Q: What does r2SCAN meta-GGA give for the recoil ejection of MoH from the surface of (110)-oriented molybdenum with 3.6 × 10¹⁴ hydrogen atoms/cm² added to its bare surface (kick along the outward normal to the group MoH as a whole with ligands that it shared with its neighbours, which has 10 Mo-Mo and 2 H-Mo bonds to the surface and whose Mo lies 1.07 Å below the highest atom, 0.84 nm² cell at 0 K)?
A: The mean length of its Mo–Mo bonds with the surface prior to the kick is 2.86 Å, the ⟨d(H-Mo)⟩ to the surface before the kick is 1.98 Å, the intragroup Mo-H bond length before the kick is 2.02 Å, the Q_Bader(group) before recoil is -0.37 e, the Bader charge on the kicked Mo atom before the kick is 0.08 e and the average QTAIM charge of the Mo atoms directly bonded to it before the impulse is 0.05 e.